Simulation summary

MgTi2O4 [R3m] by DFT (r2SCAN) -> magnetic moment per atom 0.00 μ_B/atom